Computed values

At the DFT (r2SCAN) level, SrPt2ZnAl in I-4m2 shows a reflection dip wavelength λ_dip of 690 nm and a dip reflectivity R_dip of 60 %.
According to DFT (r2SCAN), Sr3Pd3Cu2 in No. 63 has a plasma frequency ωp of 3.15 eV, a root-mean-square Fermi velocity of 4.53 ×10⁵ m/s, an electrical resistivity times electron MFP of 23.9 ×10⁻¹⁶ Ω m², a minimum plasma frequency of 2.72 eV, an ωp,max of 3.53 eV and a resistivity–mean free path product along the best axis of 21.4 ×10⁻¹⁶ Ω m².
According to DFT (r2SCAN), RbBa4F10 in No. 139 has a barium 5d density of states at the Fermi energy per eV per barium atom of 0.005 and a fluorine 2p density of states at the Fermi energy per eV per fluorine atom of 0.48.
According to DFT (r2SCAN), Sr5Zn4 in No. 12 has a reflectance at a wavelength of 450 nm of 56 %, a reflectance at a wavelength of 550 nm of 67 %, a reflectance at a wavelength of 633 nm of 70 % and a reflectance at a wavelength of 650 nm of 71 %.
According to r2SCAN shifted to the HSE06 gap, BaAgHgF6 in No. 1 has a principal refractive index at 589 nm (42° from b) of 1.54, a refractive index (589 nm, 16° from c) of 1.66 and a n(589 nm) at 47° from the a axis of 1.70.
According to DFT (r2SCAN), Ni6RhPt3 in No. 11 has a magnetization M of 0.74 μB/atom.
According to DFT (r2SCAN), Y2RhIrAl in No. 44 has an interband imaginary permittivity ε″ at 3 eV of 16 and an interband imaginary permittivity ε″ at 5 eV of 7.1.
According to r2SCAN+rVV10, Ag2ReBr6 in No. 148 has a largest local spin moment inside an integration sphere of 1.93 μ_B.